Simulation summary

We ran PBEsol on the ZrRhAs (10-10) surface [P-62m] (film 11.5 angstroms in thickness) (remark: doubtful: the cell's symmetry or starting geometry may have kept it from a lower structure) and found that its average distance from each atom to its closest neighbor is 2.562 Å, its separation of the film's two opposite outermost atomic planes is 10.05 Å and its shortest interatomic contact is 2.466 Å.